DFT results

pristine Mo(110) after an uptake of 4.8 Cl atoms nm⁻², recoil ejection of MoCl2 from the surface, outward normal recoil on the MoCl2 moiety as a whole, bridging ligands shared with neighbours included, surface coordination 10 Mo-Mo/4 Cl-Mo, Mo 1.82 Å down from the highest atom, 0.84 nm² surface cell, 0 K, 9.885 eV, one trajectory by r²SCAN molecular dynamics -> normal kinetic energy of MoCl2 at 16.05 fs 8.30 eV, normal kinetic energy of MoCl2 at 33.48 fs 5.97 eV, normal kinetic energy of MoCl2 at 55.82 fs 4.14 eV, normal kinetic energy of MoCl2 at 77.63 fs 3.04 eV, normal kinetic energy of MoCl2 at 108.65 fs 1.95 eV, normal kinetic energy of MoCl2 at 148.84 fs 1.06 eV